Calculated properties

According to transition-state theory on ωB97M-V//PBE0-D3(BJ), the gas-phase reaction SiMe(NMe2)3 + H2O → SiMe(NMe2)2(OH) + HNMe2 (remark: not checked against measurements; the barrier from the reactants' complex may be much higher) has a log10 of the rate per molecule in s⁻¹ under 100 Pa of the co-reactant (200 °C) of -8.7, a log10 of the rate per molecule in s⁻¹ under 100 Pa of the co-reactant (300 °C) of -6.9 and a log10 of the rate per molecule in s⁻¹ under 100 Pa of the co-reactant (400 °C) of -5.5. According to transition-state theory on ωB97M(2)//PBE0-D3(BJ), the gas-phase reaction SiMe3(OMe) + H2O → SiMe3(OH) + MeOH (remark: not checked against measurements; the barrier from the reactants' complex may be much higher) has a log10 of the rate per molecule in s⁻¹ under 100 Pa of the co-reactant (200 °C) of -12.2, a log10 of the rate per molecule in s⁻¹ under 100 Pa of the co-reactant (300 °C) of -9.7 and a log10 of the rate per molecule in s⁻¹ under 100 Pa of the co-reactant (400 °C) of -8.0. According to transition-state theory on ωB97M(2)//PBE0-D3(BJ), the gas-phase reaction SiMe3(NEt2) + H2O → SiMe2(NEt2)(OH) + CH4 (remark: not checked against measurements; the barrier from the reactants' complex may be much higher) has a log10 of the rate per molecule in s⁻¹ under 100 Pa of the co-reactant (200 °C) of -20.0, a log10 of the rate per molecule in s⁻¹ under 100 Pa of the co-reactant (300 °C) of -16.3 and a log10 of the rate per molecule in s⁻¹ under 100 Pa of the co-reactant (400 °C) of -13.7. According to transition-state theory on r2SCAN-D4//ωB97M-V, the gas-phase reaction Y(MeCp)3 + HF → Y(MeCp)2F + MeCpH (remark: not checked against measurements; the reactants first form a complex; the barrier from the reactants' complex may be much higher; at the collision or kT/h limit) has a log10 of the rate per molecule in s⁻¹ under 100 Pa of the co-reactant (200 °C) of 6.9, a log10 of the rate per molecule in s⁻¹ under 100 Pa of the co-reactant (300 °C) of 6.9 and a log10 of the rate per molecule in s⁻¹ under 100 Pa of the co-reactant (400 °C) of 6.9.